Computed values

[DFT-r2SCAN] Ia-3 In₂O₃ with 9.5×10²⁰ Lu atoms/cm³ occupying 3.12% of the In positions, periodic array of neutral dopants, site beside 6 O, at the undoped r2SCAN lattice, site symmetry 2 (remark: not checked against measurements; another form is close in energy, and other methods may prefer it): mean Lu nearest-neighbour bond length = 2.202 Å, smallest interatomic separation between Lu and its nearest neighbors (NN) = 2.154 Å, length of the longest bond between lutetium and its nearest neighbours = 2.255 Å, off-centre displacement of lutetium = 0.00 Å, mean undoped-host bond length at the substitution site = 2.189 Å, mean Δa/a0 (free cell) = 0.042 %
[DFT-r2SCAN] Lu-doped In₂O₃ (Ia-3, 6.25% of In sites substituted, 1.9×10²¹ cm⁻³), periodic array of neutral dopants, site beside 6 O, at the undoped r2SCAN lattice, site symmetry 2 (remark: not checked against measurements; another form is close in energy, and other methods may prefer it): mean Lu nearest-neighbour bond length = 2.201 Å, smallest interatomic separation between Lu and its nearest neighbors (NN) = 2.153 Å, length of the longest bond between lutetium and its nearest neighbours = 2.253 Å, off-centre displacement of lutetium = 0.01 Å, mean undoped-host bond length at the substitution site = 2.189 Å, mean Δa/a0 (free cell) = 0.082 %